Simulation summary

Formula; Symmetry; Functional; Result
K2AuAsS4; P21/m; r2SCAN+rVV10; "principal EFG component Vzz at the As site -5.02 ×10²¹ V/m²; As-site field-gradient asymmetry parameter 0.76; absolute value of the nuclear quadrupole coupling constant of arsenic 37.8 MHz; highest NQR transition frequency for As 20.7 MHz"
Ta7Fe6B8; P6/m; DFT-r2SCAN; "principal EFG component Vzz at the Fe site -1.97 ×10²¹ V/m²; Fe-site field-gradient asymmetry parameter 0.72"
Ti6CoAl2; P-62m; DFT-r2SCAN; "principal EFG component Vzz at the Co site 10.5 ×10²¹ V/m²; Co-site field-gradient asymmetry parameter 0.05; absolute value of the nuclear quadrupole coupling constant of cobalt 106 MHz; highest NQR transition frequency for Co 22.8 MHz; principal EFG component Vzz at the Al site 2.84 ×10²¹ V/m²; Al-site field-gradient asymmetry parameter 0.03"
SrZn7Al5; Imm2; DFT-r2SCAN; "principal EFG component Vzz at the Sr site 2.09 ×10²¹ V/m²; Sr-site field-gradient asymmetry parameter 0.56; absolute value of the nuclear quadrupole coupling constant of strontium 15.4 MHz; highest NQR transition frequency for Sr 2.50 MHz"
Ba3Ag2; I4/mmm; r2SCAN+rVV10; "principal EFG component Vzz at the Ag site 0.87 ×10²¹ V/m²; Ag-site field-gradient asymmetry parameter 0.00"
SrCu2Sb2; P4/nmm; DFT-r2SCAN; "principal EFG component Vzz at the Sr site 1.88 ×10²¹ V/m²; Sr-site field-gradient asymmetry parameter 0.00; absolute value of the nuclear quadrupole coupling constant of strontium 13.9 MHz; highest NQR transition frequency for Sr 2.31 MHz"
YRuP; P-62m; DFT-r2SCAN; "principal EFG component Vzz at the Y site 1.73 ×10²¹ V/m²; Y-site field-gradient asymmetry parameter 0.41; principal EFG component Vzz at the Ru site 0.56 ×10²¹ V/m²; Ru-site field-gradient asymmetry parameter 0.56; absolute value of the nuclear quadrupole coupling constant of ruthenium 6.23 MHz; highest NQR transition frequency for Ru 1.77 MHz"
La2Ir4CuSn3; P-4m2; DFT-r2SCAN; "principal EFG component Vzz at the La site 3.88 ×10²¹ V/m²; La-site field-gradient asymmetry parameter 0.68; absolute value of the nuclear quadrupole coupling constant of lanthanum 19.3 MHz; highest NQR transition frequency for La 3.93 MHz; principal EFG component Vzz at the Cu site -1.08 ×10²¹ V/m²; Cu-site field-gradient asymmetry parameter 0.00"
CaAgZn; Ima2; DFT-r2SCAN; "principal EFG component Vzz at the Zn site -3.65 ×10²¹ V/m²; Zn-site field-gradient asymmetry parameter 0.99; absolute value of the nuclear quadrupole coupling constant of zinc 10.8 MHz; highest NQR transition frequency for Zn 2.85 MHz"
Li2Mn(CO3)(PO4); P21/m; r2SCAN+U; "principal EFG component Vzz at the Li site -0.132 ×10²¹ V/m²; Li-site field-gradient asymmetry parameter 0.71; absolute value of the nuclear quadrupole coupling constant of lithium 0.128 MHz; highest NQR transition frequency for Li 0.069 MHz; principal EFG component Vzz at the Mn site 2.67 ×10²¹ V/m²; Mn-site field-gradient asymmetry parameter 0.08"
Ca3BiBr3; Pm-3m; r2SCAN+rVV10; "principal EFG component Vzz at the Ca site -4.33 ×10²¹ V/m²; Ca-site field-gradient asymmetry parameter 0.00; absolute value of the nuclear quadrupole coupling constant of calcium 4.27 MHz; highest NQR transition frequency for Ca 0.916 MHz; principal EFG component Vzz at the Bi site 0.00 ×10²¹ V/m²; principal EFG component Vzz at the Br site -12.5 ×10²¹ V/m²"
CaPd4Al3; R-3m; DFT-r2SCAN; "principal EFG component Vzz at the Ca site -1.63 ×10²¹ V/m²; Ca-site field-gradient asymmetry parameter 0.00; absolute value of the nuclear quadrupole coupling constant of calcium 1.61 MHz; highest NQR transition frequency for Ca 0.345 MHz"